First-principles data

1. MnPt5Sb [P4/mmm], on the lattice of MnCu5Sb: DFT-PBEsol (remark: doubtful) magnetocrystalline anisotropy energy (positive for an easy axis) 0.115 meV/atom, Ku 1.300 MJ/m³